DFT results

isolated system of one neutral bromine atom and one neutral antimony atom, energy: CM frame, scattering: classical, potential: repulsive part, state: lowest found
functional: scalar-relativistic r2SCAN
remark: not checked against measurements
diffusion cross-section Q⁽¹⁾ at E = 100 eV: 5.11 Å²
diffusion cross-section Q⁽¹⁾ at E = 300 eV: 3.18 Å²
diffusion cross-section Q⁽¹⁾ at E = 1000 eV: 1.77 Å²
diffusion cross-section Q⁽¹⁾ at E = 3000 eV: 0.923 Å²